Simulation summary

crystal, symmetry, case, method, remark, result
alpha-lithium aluminium oxide, -, "+1.6% biaxial strain in the (11-20) plane, other dimensions held", DFT (PBEsol), doubtful, direction-averaged hole mass mh (harmonic mean) 1.727 m0
AlB2-type niobium diboride, P6/mmm, -, CHGNet 0.3.0 (machine-learned potential), -, lowest optical-branch frequency at the BZ center (negative for an imaginary mode) 121.0 cm⁻¹